ωB97X-D3(BJ) gives gaseous NbS2 (name: niobium disulfide) a distance between the central Nb atom and a coordinating S atom of 2.121 Å and a θ_S-Nb-S of 109 °.
ωB97X-D3(BJ) gives gaseous NbS⁻ (triplet, anion of: niobium monosulfide) (remark: a ground state's spin is unsure) a Nb-S internuclear distance of 2.164 Å.